r2SCAN+rVV10 gives an M-phase (P21/c) Hf0.5Zr0.5O2 (001) film with 6 layers of metal ions and vacuum on both sides (Hf–Zr plane-alternated film, 2×1 periodicity, bare, 1 Sr_Hf and 1 V_O per cell of area 53 Å², dopants in the middle layers) (remark: not checked against measurements; the k-mesh can miss a band edge) an ionisation energy (face with the higher vacuum level before doping) of 7.27 eV, an ionisation energy (face with the lower vacuum level before doping) of 7.35 eV, an electron affinity (face with the higher vacuum level before doping) of 3.75 eV, an electron affinity (face with the lower vacuum level before doping) of 3.83 eV and a calculated band gap (counting any surface states) of 3.52 eV. r2SCAN on HSE06 geometries gives N_O–Sr_Hf in monoclinic hafnium oxide in P2_1/c (charge +2, spin 1/2, on the O site with 3 Hf at a mean 2.08 Å, about C1 symmetry, nucleus: O with 1 N at 1.38 Å and 3 Hf at 2.24 to 2.37 Å, 1.38 Å from the atom with the most spin) (remark: in a test radical the isotropic part was over 25% off the all-electron value) an isotropic ¹⁷O hyperfine coupling a of -21.7 MHz and an axial ¹⁷O hyperfine coupling b (A∥ = a + 2b) of -20.5 MHz. r2SCAN+rVV10 gives Si-doped wurtzite Al0.75Sc0.25N with Si on 6.25% of cation sites and charge-compensating vacancies on 2.08% of cation sites ((0001) film, -3% biaxial strain, Al32Sc12Si3N48 SQS cell, homogeneous polarization switching via the h-BN-like structure) (remark: not checked against measurements) a switching barrier of 492.9 meV per formula unit, an energy of the reversed state relative to the start, with the dopants left in place of -2.2 meV per formula unit and a spontaneous polarization (half the charge switched along c) of 132.7 μC/cm². DFT (r2SCAN) gives an In atom (bonded to 6 O; 3.65 Å from the defect) at an O vacancy holding two H (charge 0; as two H on metals; the missing O was bonded to 2 In and 1 Ga; nearest metals In at 1.8 Å, Ga at 2.0 Å, In at 2.9 Å, Zn at 3.1 Å and In at 3.3 Å) in a-InGaZnO (In:Ga:Zn = 3:1:1) (remark: such values missed their lab check, which had only other elements; a learned potential made the glass; includes a lasting rearrangement of the glass) a quadrupole coupling C_Q of ¹¹⁵In of 148 MHz and a field-gradient asymmetry η of 0.46. LDA on r2SCAN+rVV10 geometries gives an orthorhombic (Pca2_1) Hf0.5Zr0.5O2(001) ferroelectric capacitor with V(110) electrodes at zero bias (8 cation planes thick, ordered alloy, bcc V strained to fit the film, abrupt single-domain model, polarization counted from cubic fluorite, polarized from bottom to top, with one O moved from the film's outermost layer into the electrode at the top interface, one per 79 Å², neutral cell) (remark: the same calculation in r2SCAN+rVV10 missed its lab check) an energy to move that O into the electrode of 0.15 eV. r2SCAN+rVV10 predicts that the reaction H2 → H* + H* (dissociative adsorption) on bare β-phase Ga2O3 (010) surface (surface supercell of 1.37 nm²) (remark: not checked against measurements) has an adsorption energy before reaction (negative if bound) of -0.26 eV and a reaction energy (from the separated reactants to the product, at the best site found) of -1.58 eV. DFT (r2SCAN) predicts that B_Al–Mg_Al in 2H-aluminum nitride (charge 0, Cs symmetry, local vibrational mode: the 3rd highest of 3, mostly of atoms other than the defect's B, in a phonon gap) (remark: its lab check passed, but had no case like this) has an isotope shift of the harmonic wavenumber (¹⁰B in place of ¹¹B at the defect's B) of 0.7 cm-1. DFT (r2SCAN) predicts that V_Si near the interface of SiO2 on the 4H polytype of SiC, (1-100) face (1.0 Å into the 4H-SiC from interface 1, at a site bonded to 3 C + 1 O, Fermi level at the VBM of 4H-SiC, against Si) (remark: one site in one model; includes a wider rearrangement of the stack; its rebonding leaves an atom further out short of a bond; not checked against measurements) has a formation energy (charge -4) of 16.98 eV. r2SCAN on r2SCAN+rVV10 geometries gives the reaction Sr-O + H2 → Sr-H + H-O of one molecule with one Sr-O bond in SrTiO3 glass (at a representative 2.36 Å Sr–O bond, with the attacked Sr coordinated by 8 O, and the leaving O by 1 Ti and 3 Sr at 102°, 110° and 118° to that bond) (remark: barely checked against measurements; a learned potential made the glass; other bonds change too; probably about 0.2 eV too low, to judge by coupled cluster on molecules; the search is unsure in glasses with a metal; reducing the cations instead may be far more favourable; the attacked bond doesn't fully break) a transition-state energy (relative to the free gas and the empty glass) of 1.83 eV. r2SCAN on HSE06 geometries predicts that Be_B–V_N in zinc-blende boron nitride (charge +1, spin 1/2, about C3v symmetry, nucleus: B with 4 N at 1.55 to 1.57 Å, 2.57 Å from the atom with the most spin, mean of 3 alike, the higher in isotropic coupling's size of 2 such) has a net spin on the atom (in its Voronoi cell) of 0.004 electrons. PBE0-D3(BJ)/SMD//B3LYP-D4 gives the aqueous cleavage of the Mo-O bond of MoO2(OH)-OMoO2OH (a cluster model of MoO3) by two HF (3 further explicit waters, etchant at 1 mol/L, its parts already together, a path on which the metal first binds the new group) (remark: this method missed its lab check; includes the metal's uptake of water; the metal may hold too few waters; forms with a further bridge, which can be much lower, were left out) a Gibbs energy of the product complex relative to the separated reactants (25 °C) of 15.2 kJ/mol. r2SCAN+rVV10 gives Lu/Ta co-substituted rutile TiO2 (1 Lu and 1 Ta per 16 f.u., each replacing one Ti) (most stable ordering identified (Cm), optimized at zero stress) (remark: not checked against measurements; the rutile cell can't hold a distortion that may lower it) an effective coordination number of Lu of 6, a largest displacement of Lu from its ideal site of 0.05 Å, a mean bond length of Ta of 1.977 Å, a shortest bond of Ta of 1.948 Å, an effective coordination number of Ta of 6 and a largest displacement of Ta from its ideal site of 0.01 Å. harmonic transition-state theory on optB88-vdW//rev-vdW-DF2 gives the reaction Mo(CO)6* → Mo(CO)5* + CO* on Mo/N-terminated β-Mo2N(001) (remark: the same calculation in rev-vdW-DF2 missed its lab check on barriers; only an estimate, as no saddle converged) a log10 of the forward rate constant in s⁻¹ (200 °C) of 9.2, a log10 of the forward rate constant in s⁻¹ (300 °C) of 9.8, a log10 of the forward rate constant in s⁻¹ (400 °C) of 10.3, a log10 of the backward rate constant in s⁻¹ (300 °C, per site at unit coverages) of -2.5 and a log10 of the reaction probability per collision from the gas (300 °C) of 0.0. LAK on r2SCAN geometries predicts that an In atom (bonded to 6 O at 2.10 to 2.27 Å) in amorphous indium gallium oxide with an atomic In:Ga ratio of 3:1 (pristine, quenched model 5) (remark: such values missed their lab check, which had only other elements; a learned potential made the glass) has a quadrupole coupling C_Q of ¹¹⁵In of 197 MHz. harmonic transition-state theory on rev-vdW-DF2 gives the surface step RuCl4* + Zn* → RuCl3* + ZnCl* on an Ru(0001) slab carrying 15.7 preadsorbed Zn atoms per nm² (A = 1.02 nm²) (remark: this method missed its lab check on clean surfaces' barriers; the path's real top is probably higher; the barrier may be too low, as DFT didn't follow the whole path; only an estimate, as no saddle converged; may be too fast, as any rise to the separated fragments isn't counted) a log10 of the forward rate constant in s⁻¹ (200 °C, per site at unit coverages) of 9.6, a log10 of the forward rate constant in s⁻¹ (300 °C, per site at unit coverages) of 10.2 and a log10 of the forward rate constant in s⁻¹ (400 °C, per site at unit coverages) of 10.6. ωB97M-V//r2SCAN+rVV10 predicts that SiH2Cl2 adsorption on GaN(0001) with Cl coverage of three quarters relative to the top Ga atoms (intact molecule, surface coverage 0.95 nm^-2) (remark: not checked against measurements; the slab has an unscreened polarization field) has an adsorption energy (negative if bound) of -0.34 eV. DD-PBE0 on HSE06 geometries predicts that Ti_Hf–H_i in ordered Hf0.5Zr0.5O2 in Pc (polar orthorhombic phase, Hf and Zr in alternate (001) planes, charge 0, spin 1/2, about C1 symmetry, nucleus: O with 1 H at 0.97 Å, 1 Ti at 2.15 Å, 1 Hf at 2.26 Å and 1 Zr at 2.33 Å, 2.15 Å from the atom with the most spin) has an isotropic ¹⁷O hyperfine coupling a of 2.98 MHz, an axial ¹⁷O hyperfine coupling b (A∥ = a + 2b) of -1.20 MHz, a quadrupole coupling eQVzz/h of ¹⁷O of -6.16 MHz and a net spin on the atom (in its Voronoi cell) of 0.008 electrons. rev-vdW-DF2 on r2SCAN+rVV10 geometries predicts that one Ar atom on free-standing monolayer h-BN with a 13-atom hole (the three rings about one B) whose 9 rim atoms each carry one H (remark: r2SCAN+rVV10 missed its lab check on the few such cases measured) has an adsorption energy (in its physisorption well, negative if bound) of -0.113 eV. DFT (r2SCAN) gives an O atom (bonded to 3 Ga; 2.15 Å from the defect) at an O vacancy (charge +2; the missing O was bonded to 1 In and 2 Ga; nearest metals Ga at 2.4 Å, Ga at 2.6 Å, In at 2.6 Å, In at 3.0 Å and Ga at 3.1 Å) in amorphous indium gallium oxide with an atomic In:Ga ratio of 1:5 (remark: not checked against measurements; a learned potential made the glass; includes a lasting rearrangement of the glass; without the cell's charged background, about 0.2 eV higher per unit of positive charge; with the core hole its sign may differ) an initial-state O 1s binding-energy shift (relative to its element's mean in the defect-free film) of 0.76 eV and an initial-state O 1s binding-energy shift (relative to the same atom without the defect) of 0.59 eV. r2SCAN on r2SCAN+rVV10 geometries gives an O atom (bonded to 2 Si and Co of the surface) of reacted RuO4 (split into O3Ru (on Co and Si) and O (on Co and Si)) on clean Si-Co-Si trilayer-terminated CoSi2(111) (coverage = 0.91/nm2) (remark: other products may be lower) a Bader charge of O (ground state) of -1.54 e, a Bader charge of O (with the core hole, counting its charge) of -0.96 e and an adsorbate's gain of Bader electrons with the core hole (which overstates the charge transfer) of 0.49. HSE06 ΔSCF on r2SCAN geometries predicts that an O atom (of a hydroxyl; neighbours Zn at 2.06 Å (which has 4 O), In at 2.17 Å (6 O), In at 2.36 Å (4 O); H at 0.993 Å; 0.99 Å from the defect) at interstitial H (charge -1; as a hydroxyl; nearest metals In at 2.6 Å, Zn at 2.6 Å, Zn at 2.6 Å, In at 2.7 Å and In at 2.8 Å) in a-InGaZnO (In:Ga:Zn = 2:1:2) (remark: a learned potential made the glass; it may ionize in a larger cell; metals trap two of the electrons, and in HSE06 such forms are almost never as stable as charge +1; without the cell's charged background, about 0.2 eV higher per unit of positive charge) has a core-level O 1s binding-energy shift (relative to its element's mean in the defect-free film) of 0.82 eV. r2SCAN+rVV10 predicts that SiH2(NEt2)2 adsorbed on amorphous Al2O3 with 7.2 F per nm² (coverage 0.45 per nm², intact) (remark: one small patch, and a learned potential made the glass; the surface is metastable, as it has a lower form) has a deformation energy of the surface of 1.01 eV, a deformation energy of the adsorbate of 0.52 eV, an interaction energy of the deformed adsorbate and surface of -3.41 eV and a nonlocal dispersion term of the adsorption energy of -0.54 eV. r2SCAN+rVV10 predicts that rock salt AlN with Ga on 12.5% of the cation sites and La on 12.5% of the cation sites (stress-free, one quasi-random Al36Ga6La6N48 cell) has an effective coordination number of N of 4.3 and a mean bond length of N of 2.004 Å. RPBE//rev-vdW-DF2 gives AlClI* → AlCl* + I* on Al/Cu-terminated θ-CuAl2(101) an activation barrier from the adsorbed reactant of 0.32 eV.